Computed values

| Crystal | Symmetry | Case | Theory | Remark | Highest optical phonon frequency at Γ [cm-1] | experiment |
|---|---|---|---|---|---|---|
| barium yttrium arsenide BaYAs | I4/mmm, No. 139 | - | SevenNet-l3i5 (machine-learned potential) | without LO-TO splitting | 166 | - |
| Y2Si2O5Se2 | I4/mmm | at 4 GPa | PBEsol | without LO-TO splitting | 1195 | - |
| intermetallic Li₃Bi | P6₃/mmc, No. 194 | uniaxial strain ∥ [112̄0]: +1.6% | PET-OMat-S (machine-learned potential) | without LO-TO splitting | 388 | - |
| H₂TaNbO₆ | C2/c, No. 15 | - | MACE-MPA-0 (machine-learned potential) | without LO-TO splitting | 2967 | - |
| rutile-type IrO₂ | - | - | r2SCAN | without LO-TO splitting | 755 | highest zone-centre phonon 752 cm⁻¹ (rutile, A1g, highest of Raman-active modes only, Raman scattering) |
| intermetallic ZrGa₃ | Pm3̄m, No. 221 | - | PBEsol | without LO-TO splitting | 228 | - |
| Ta₂CSi | R3̄m, No. 166 | - | PET-MAD-S 1.6 (machine-learned potential) | without LO-TO splitting | 636 | - |
| Mg₂AsI | R3m, No. 160 | at 2 GPa | PET-OMAD-S (machine-learned potential) | without LO-TO splitting | 353 | - |
| lead titanium hafnium oxide PbTi₂HfO₆ | P4/mmm, No. 123 | - | PBE | without LO-TO splitting | 673 | - |
| strontium zirconium titanium oxide Sr₂ZrTiO₆ | Fm3̄m, No. 225 | cell parameters taken from Ba₂ZrTiO₆ | PBEsol | without LO-TO splitting | 787 | - |
| L12 Ir₃Ta | Pm3̄m, No. 221 | +1.5% isotropic strain within the (001) plane | vdW-DF-C09 | without LO-TO splitting | 178 | - |
| alpha-SnO | P4/nmm, No. 129 | +3.6% isotropic strain within the (001) plane | PBE+D3(BJ) | without LO-TO splitting | 389 | - |
| intermetallic Ir₂Ag₃Cu₁₁ | P3m1, No. 156 | - | PET-OMat-S (machine-learned potential) | without LO-TO splitting | 247 | - |
| tin platinum sulfide SnPtS₄ | P2/m, No. 10 | (100) biaxial strain, ε_∥ = +1%, ε_⊥ = 0 | PET-OMat-S+D3(BJ) (machine-learned potential) | without LO-TO splitting | 330 | - |
| MgHgS2 | R3m | - | PET-OMAD-S (machine-learned potential) | without LO-TO splitting | 327 | - |
| 1T-SnSe2 | P-3m1 | +1.5% uniaxial strain along [1-100], other dimensions held | MACE-MPA-0+D3(BJ) (machine-learned potential) | without LO-TO splitting | 210 | - |